First-principles data

crystal  system  functional  remark  mean Bader charge per cation in cation plane 7 [e]  mean Bader charge per cation in cation plane 8 [e]
polar Pca2_1 Hf₀.₅Zr₀.₅O₂(001) slab between the N faces of two WN(0001) electrodes shorted together  8 cation planes thick, ordered alloy, NiAs-type WN strained to fit the film, abrupt single-domain model, polarization counted from cubic fluorite, planes counted from the interface that the polarization points away from  r2SCAN+rVV10  not checked against measurements; the electrode is strained by up to 7.2%; the relaxation didn't fully converge; an electrode reconstructed  2.67  2.58